Task: estimate the r²SCAN+rVV10 result for KOs2O6 (Fd-3m) (remark: in its own antiferromagnetic order).
Answer: net moment 0.00 μB/atom